Simulation summary

FeCuSi [Cmcm, #63]
functional: GAM
average DOS within approximately ±0.4 eV of the Fermi level: 0.495 states/eV per atom
largest local spin magnetic moment μ_spin: 2.200 μB

Pt7Ni5 [Pmm2]
functional: DFT (r2SCAN)
average DOS within approximately ±0.4 eV of the Fermi level: 0.816 states/eV per atom
spin polarisation in the vicinity of the Fermi level: -38.67 %
largest local spin magnetic moment μ_spin: 1.079 μB